formula; symmetry; system; theory; remark; result; expt.
auric chloride; No. 14; at 8 gigapascals; rev-vdW-DF2; -; "unit-cell parameter a 5.743 angstrom; b 10.04 angstrom; cell length c 5.775 angstrom; density 6.299 g/cc; ⟨dNN⟩ 2.291 angstrom"; AuCl3 (monoclinic, P21/c) at ambient pressure: density 4.7 g/cm³ (298 K)
RhCo₂Ni₈; No. 12; -2.4% biaxial strain parallel to (010); PET-OMat-S (machine-learned potential); -; "energy difference ΔE with respect to the unstrained lattice 10.61 meV per atom; mean in-plane normal stress in the tension-positive convention -6.732 GPa"; -
TiWPt₂Si₄; No. 10; -; DFT (r2SCAN); -; formation energy per atom -0.41 eV/atom; -
AlGaSSe₂; No. 8; ordered, space group Cm, 71% unlike pairs; vdW-DF3-opt1; doubtful: it includes the strain energy of another functional's geometry; relative energy vs. Cc ordering -0.067 meV per atom; -